| Formula | Space group | Theory | Calculated band gap [eV] |
|---|---|---|---|
| C₇H₆Cl₂OS | #19 | HSE | 4.45 |
| ThCoSb | F-43m | HSE | 1.14 |